Calculated properties

## GeBiSb$_{3}$Te$_{7}$ in P3m1, under biaxial strain of +2% in the (0001) plane
HSE06@PBE results
remark: doubtful: the step to a band edge, which was taken from another method's bands, may not hold here
calculated E$_{gap}$: 0.26 eV

## zirconium hafnium oxide Zr$_{2}$HfO$_{6}$ in P$\bar{3}$m1, pressure: 10 GPa
AM05 results
calculated E$_{gap}$: 3.43 eV